Simulation summary

| Crystal | Symmetry | Method | Result |
|---|---|---|---|
| Sc2IrIn | P4/mmm | r²SCAN | Sc 3d partial density of states at the Fermi level per eV per Sc atom 0.65; Ir 5d partial density of states at the Fermi level per eV per Ir atom 0.21; In 5s partial density of states at the Fermi level per eV per In atom 0.039; In 5p partial density of states at the Fermi level per eV per In atom 0.28 |
| Ba2CaAu4Sn3 | No. 115 | r²SCAN | Ba 5d partial density of states at the Fermi level per eV per Ba atom 0.49; Ca 3d partial density of states at the Fermi level per eV per Ca atom 0.28; Au 5d partial density of states at the Fermi level per eV per Au atom 0.080; Sn 5s partial density of states at the Fermi level per eV per Sn atom 0.033; Sn 5p partial density of states at the Fermi level per eV per Sn atom 0.50 |
| Zr2Ru6B | Fm-3m | r²SCAN | Zr 4d partial density of states at the Fermi level per eV per Zr atom 0.58; Ru 4d partial density of states at the Fermi level per eV per Ru atom 1.07; B 2p partial density of states at the Fermi level per eV per B atom 0.26 |
| MgAg3Zn3 | No. 176 | r²SCAN | Ag 4d partial density of states at the Fermi level per eV per Ag atom 0.036; Zn 3d partial density of states at the Fermi level per eV per Zn atom 0.005 |
| Zr3Te | No. 11 | r²SCAN | Zr 4d partial density of states at the Fermi level per eV per Zr atom 0.90; Te 5s partial density of states at the Fermi level per eV per Te atom 0.017; Te 5p partial density of states at the Fermi level per eV per Te atom 0.081 |
| Ba3Pt2Ga9 | Immm | r²SCAN | Ba 5d partial density of states at the Fermi level per eV per Ba atom 0.49; Pt 5d partial density of states at the Fermi level per eV per Pt atom 0.25; Ga 4s partial density of states at the Fermi level per eV per Ga atom 0.037; Ga 4p partial density of states at the Fermi level per eV per Ga atom 0.30 |
| LaAu5Al2 | No. 71 | r²SCAN | La 5d partial density of states at the Fermi level per eV per La atom 0.62; La 4f partial density of states at the Fermi level per eV per La atom 0.11; Au 5d partial density of states at the Fermi level per eV per Au atom 0.082; Al 3p partial density of states at the Fermi level per eV per Al atom 0.46 |
| Ho5Ru19P12 | No. 189 | r²SCAN | Ho 5d partial density of states at the Fermi level per eV per Ho atom 0.35; Ru 4d partial density of states at the Fermi level per eV per Ru atom 0.56; P 3p partial density of states at the Fermi level per eV per P atom 0.12 |
| Ni5PdSbTe2 | No. 107 | r²SCAN | Ni 3d partial density of states at the Fermi level per eV per Ni atom 0.55; Pd 4d partial density of states at the Fermi level per eV per Pd atom 0.24; Sb 5s partial density of states at the Fermi level per eV per Sb atom 0.036; Sb 5p partial density of states at the Fermi level per eV per Sb atom 0.30; Te 5s partial density of states at the Fermi level per eV per Te atom 0.025; Te 5p partial density of states at the Fermi level per eV per Te atom 0.40 |
| ZrTaCo2 | No. 38 | r²SCAN | Zr 4d partial density of states at the Fermi level per eV per Zr atom 0.70; Ta 5d partial density of states at the Fermi level per eV per Ta atom 0.77; Co 3d partial density of states at the Fermi level per eV per Co atom 0.47 |
| Ta5Nb4Sn2 | P-1 | r²SCAN | Ta 5d partial density of states at the Fermi level per eV per Ta atom 0.74; Nb 4d partial density of states at the Fermi level per eV per Nb atom 0.87; Sn 5s partial density of states at the Fermi level per eV per Sn atom 0.064; Sn 5p partial density of states at the Fermi level per eV per Sn atom 0.23 |
| Ba2NiPt4Sb3 | P-4m2 | r²SCAN | Ba 5d partial density of states at the Fermi level per eV per Ba atom 0.38; Ni 3d partial density of states at the Fermi level per eV per Ni atom 0.76; Pt 5d partial density of states at the Fermi level per eV per Pt atom 0.31; Sb 5s partial density of states at the Fermi level per eV per Sb atom 0.032; Sb 5p partial density of states at the Fermi level per eV per Sb atom 0.42 |